| Crystal | System | Theory | Remark | C 1s BE shift (reference: C attached to C and 3 F in CF3COOH vapor) [eV] |
|---|---|---|---|---|
| amorphous SiO2 with 4.1 OH groups/nm² | C atom (in C2F3O2; bonded to 3 F and C) of the adsorbed product of the step OH* + CF3COOH → O2CCF3* + H2O, surface concentration Γ = 0.69 nm⁻² | PBEsol ΔSCF on r²SCAN+rVV10 geometries | not checked against measurements; one small patch, and a learned potential made the glass; the surface is metastable, as it has a lower form; the product may have lower forms | -0.70 |